DFT results

Cd2OS (space group #156), neutral Cd vacancy (V_{Cd}) (next to 1 O), 36-site supercell by OFR2 => theoretical gap between filled and empty levels 0.000 eV
AlIn2GaP3Sb (space group #6) by r²SCAN => theoretical band gap 0.80 eV
Ra2GeO4 (space group I4/mmm), (001) surface, 6.7 Å film by HSE => mean distance to the nearest neighbour 2.161 Å, distance between the film's outermost nuclei 3.836 Å, shortest distance between two atoms 1.831 Å
Sc2GaTe (space group #63), (010) facet, 11.0 Å thin film by r²SCAN => work function 3.80 eV
Sc2Ir2O7 (space group #227), neutral O interstitial (O_{i}), 44-site supercell by vdW-DF3-opt1 => density of states within about 0.4 eV of the Fermi level 0.380 states/eV per atom
FeNiSe4 (space group #12), 2D sheet, 2L by rVV10 => density of states within about 0.2 eV of the Fermi level 0.596 states/eV per atom, spin polarisation near the Fermi level -45.68 %, largest spin moment on one atom 1.577 μB
Cs2Te3 (space group #71) by r²SCAN => lattice constant a 4.456 Å, lattice constant b 8.918 Å, lattice constant c 11.18 Å
MgZr2 (space group #12), substitutional Na on the Zr site (Na_{Zr}), substituted fraction x = 1/24 by GGA-PBEsol => substitution energy 1.34 eV